Calculated properties

compound	symmetry	system	method	remark	result
MnFeAs(10-10) surface	P-62m	film thickness 16.1 Å	r²SCAN+rVV10	doubtful: it includes the strain energy of another functional's geometry	surface energy 1.64 J/m2
HfGe3Si2N8	R3m	-	HISS	-	computed widest gap near the Fermi level 3.550 eV; computed gap between filled and empty levels 3.550 eV
La2IrGe3	P6/mmm	substitutional Ba impurity at the La site (next to 12 Ge), 1/8 substitution	hybrid DFT (HSE06)	-	density of states within about 0.4 eV of the Fermi level 0.346 states/eV per atom
Ba2ZrRuO6	Fm-3m	-	MS-B86bl	-	density of states within about 0.4 eV of the Fermi level 0.252 states/eV per atom; spin polarisation near the Fermi level -94.45 %; largest spin moment on one atom 1.414 μB